Computed values

DFT (LDA) run on cubic aluminum monophosphide, W_Al, 1 out of 27 (remark: doubtful: it includes the strain energy of another functional's geometry) finished: substitutional energy = 3.97 eV
PET-OMAD-S (machine-learned potential) run on KInS (Cmcm), (001) surface, 9.0 Å film finished: surface energy σ = 0.24 J m-2
hybrid DFT (HSE06) run on Fe₅Rh (100) (C2/m), 12.9 Å slab finished: calculated bandgap = 0.00 eV
DFT (LDA) run on YScCS (P63mc) finished: calculated HOMO-LUMO gap = 0.000 eV
DFT (r2SCAN) run on Cu₂Si (101̄0) (P6̄2m), 4.0 Å slab finished: workfunction = 4.67 eV
PBEsol+DMFT run on HfZrCoNi (Amm2) finished: largest local d moment surviving at long times in the paramagnet = 0.125 Bohr magnetons, maximum equal-time d-shell moment = 1.428 Bohr magnetons, quasiparticle mass enhancement = 1.123
hybrid DFT (HSE06) run on Na₂FeSe₂ (Ibam), Feᵢ×, vs. pure elements, 30 atoms/cell (remark: not the ground state; doubtful: the cells may differ in a second way, such as a distortion that only some of them made, so their differences needn't come from the stated change) finished: E_form = 1.31 eV
hybrid DFT (HSE06) run on TiRuGe (Pnma), As_Ge, 1 out of 8 finished: substitutional energy = -0.28 eV